Simulation summary

At the rev-vdW-DF2 level, adsorbed MoO2Cl2 on bare Cu(100) (molecular adsorption, coverage 0.99 nm⁻²) (remark: at best metastable, as a reacted form is lower in r2SCAN+rVV10) shows a shortest Mo_ads–Cu_surf bond distance of 2.57 angstrom.